Simulation summary

According to PET-MAD-S 1.6 (machine-learned potential), ordered Mg$_{0.25}$Cd$_{0.25}$Zn$_{0.25}$Hg$_{0.25}$Te [Aem2] has a bulk modulus K of 40 GPa.

According to DFT (LDA), CoIn$_2$Ni [P4/mmm] has a bulk modulus K of 159 GPa.